DFT results

When Si on Hf's site next to W on Hf's site in monoclinic HfO2 (space group P21/c) (net spin 2 μB at charge 0 and 1 μB at charge -1, in a metastable form at charge 0) is calculated with HISS (remark: may be a broken-symmetry spin state), the mass-weighted atomic displacement between the relaxed 0 and -1 charge states is 1.45 amu^½ Å and the maximum ionic displacement between the 0 and -1 charge states is 0.12 Å.
When the adsorbed product of the step Ge-H* + ZnEt2 → Ge-Et* + ZnHEt on Ge(100)-(2×1):H with H–Ge–Ge–H dimers (coverage 0.78 per nm²) is calculated with r2SCAN on r2SCAN+rVV10 geometries (remark: the product may have lower forms), the ΔE$_{vac}$ relative to the adsorbate-free surface is -0.19 eV.
We ran r2SCAN on Al$_{3}$Sc (space group Pm$\bar{3}$m) (L12 structure, under a constant hydrostatic tension of 2 GPa, in tension along [111], other stresses relaxed, stress and strain counted from the hydrostatic state) and found that its minimum Al–Al distance at maximum stress among atoms that are neighbors in the unstrained crystal is 2.87 Å, its longest Al–Al bond length at peak stress (bonds as defined in the unstrained crystal) is 3.24 Å, its minimum Al–Sc distance at maximum stress among atoms that are neighbors in the unstrained crystal is 2.87 Å and its length of the longest original Al–Sc bond at the stress maximum is 3.24 Å.
We ran ωB97M-V/SMD//B3LYP-D4 with no outer waters on the aqueous species Ti(C$_{3}$H$_{2}$O$_{4}$)(H$_{2}$O)$_{4}$⁺ (octahedral, doublet, ligand bound by 2 carboxyl O; ligand, in any protonation state: malonate) and found that its energy of the highest occupied molecular orbital is -8.815 eV, its LUMO energy (may be a diffuse state) is 0.403 eV, its implicit-solvent free energy of solvation is -543.7 kJ mol⁻¹ and its dipole moment in the center-of-mass frame is 26.47 D.